Simulation summary

NH2-terminated α-cristobalite SiO2(101) (4.9 NH2/nm²), band of the antisymmetric Hf-Cl stretch of Cl bonded to Hf (one mode per cell) at the reacting site after the step N-H* + HfCl4 → N-HfCl3* + HCl, A_cell = 1.6 nm²
functional: r2SCAN+rVV10
remark: one of several forms of this termination; the product may have lower forms
mean length of the stretching bonds: 2.414 Å
Cartesian force constant between the bond's two atoms (along the bond): 8.7 eV/Å²

bare Si(001)-2×1, band of the antisymmetric Si-H stretch of SiH2 bonded to Si (mixed with the Si-H stretch of SiH2 bonded to Ge and Si; one mode per cell) at the reacting site after the step Si2H6(g) → Si2H5* + H* (at the two atoms of one dimer (bare Si and bare Ge)), A_cell = 2.4 nm²
functional: r2SCAN+rVV10
remark: the product may have lower forms
mean length of the stretching bonds: 1.484 Å
Cartesian force constant between the bond's two atoms (along the bond): 16.8 eV/Å²